At the r²SCAN level, copper germanium telluride (Cu2GeTe3) (Cc, monoclinic) shows a mass per unit volume of 6.01 g/cm3, a ΔE vs. competing phases of 15 meV/atom and a cohesive energy of 3.20 eV per atom. When Cu2GeTe3 (phase not stated) is measured, the density is 5.92 g/cm³. At the r2SCAN+rVV10 level, Sc5Bi4Se (R-3m, rhombohedral) shows a total magnetic moment per atom of 0.00 μB per atom.